Q: What does r2SCAN meta-GGA give for S diffusion along the coincidence interface of Ir(111) with N-terminated WC-type TaN(0001) (matched at 16:13 surface cells, rotated by 13.9°, TaN strained by 2.7% and 2.7%) (remark: this method missed its lab check; an idealized interface)?
A: The migration barrier of the pair of substitutional S and a vacancy on Ir sites (along [-101]) is 2.52 eV, the migration barrier of the pair of substitutional S and a vacancy on Ir sites (along [1-21]) is 2.52 eV, the migration barrier of the S interstitial or interstitialcy (along [-101]) is 1.58 eV and the migration barrier of the S interstitial or interstitialcy (along [1-21]) is 1.58 eV.

Task: estimate the DD-PBE0 on HSE06 geometries result for Mg on B's site in h-BN in P63/mmc (at the measured lattice, charge 0, spin 1/2, about C1 symmetry, nucleus: Mg with 4 N at 1.90 to 2.17 Å, part of the defect, 1.99 Å from the atom with the most spin) (remark: the isotropic part lacks core polarization).
Answer: isotropic ²⁵Mg hyperfine coupling a 8.76 MHz and axial ²⁵Mg hyperfine coupling b (A∥ = a + 2b) -0.87 MHz

Q: What does r2SCAN on r2SCAN+rVV10 geometries give for a surface Pt atom (bonded to 9 Pt, and to Cl of the adsorbate; 0.1 Å above the adsorbate-free surface's top heavy atom; one of 2 alike) beside intact adsorbed HfCl4 on bare Pt(111) (coverage 0.94 per nm²)?
A: The Bader charge of Pt (ground state) is 0.05 e and the Bader charge of Pt (with the core hole, counting its charge) is 0.09 e.

Q: What does DD-RSH-CAM give for a Bi dopant on a Se site (BiSe) in arsenic(III) selenide in C2/m, monoclinic (at the 4i position with 3 As nearest neighbours at 2.58 Å on average) (remark: a charge may not be stable; this method missed its lab check)?
A: The highest stable charge is 3 e.

Task: estimate the r2SCAN meta-GGA result for Be on Mo's site in Mo3Si in Pm-3n (rich limits set by the pure elements or spontaneous vacancies, ignoring other compounds) (remark: not checked against measurements).
Answer: solution energy (Mo-rich, Be from bulk Be) 1.51 eV and solution energy (Si-rich, Be from bulk Be) 1.06 eV

Task: estimate the HSE06 hybrid DFT result for a Zr dopant on a Ga site paired with a H interstitial (Zr_Ga–Hᵢ) in monoclinic gallia (energetically preferred configuration in each charge state) (remark: not checked against measurements).
Answer: change in formation energy at a hydrostatic volume change of -1.5% (charge 0) 210 meV, change in formation energy at a hydrostatic volume change of +1.5% (charge 0) -203 meV, change in formation energy at -2% biaxial strain in the (001) plane (charge 0) 490 meV, change in formation energy at +2% biaxial strain in the (001) plane (charge 0) -464 meV, change in formation energy at -1% strain under uniaxial stress along [100] (charge 0) 69 meV and change in formation energy at +1% strain under uniaxial stress along [100] (charge 0) -64 meV

Task: estimate the HSE06-D3(BJ)//r2SCAN+rVV10 with a ωB97M-V cluster correction result for the etch step (*Ge)(*Si)(*SiH)GeF + HF(g) → (*Si)(*SiH)GeF2 + *GeH (HF breaking the Ge-Ge back bond) on Si0.5Ge0.5(100)-(2×1), with one H on each dimer atom (at the Ge that starts bonded to F at 1.77, Si at 2.40, Si at 2.47 and Ge at 2.44 Å, whose 2.44 Å bond breaks, 1.22 nm² cell) (remark: r2SCAN+rVV10 missed its lab check on barriers; one random arrangement of the alloy).
Answer: activation barrier (from the adsorbed state) 1.99 eV, transition-state energy (relative to the separated reactants) 1.48 eV and reverse barrier 1.30 eV

Q: What does r2SCAN ΔSCF on HSE06 geometries give for an O atom (bonded to 3 Si at 1.78 to 1.92 Å; 4.4 Å from the defect's centre; 1.7 Å into the amorphous SiO2 from the interface) at an O vacancy (charge +2; 5.2 Å into the amorphous SiO2 from the interface) in a stack of SiO₂/Si₃N₄ stack (remark: atoms' shifts narrowly missed their lab check; one small model of the interface; not converged with the cell's size)?
A: The core-level O 1s binding-energy shift (relative to the mean line inside the amorphous SiO2 without the defect) is 2.59 eV.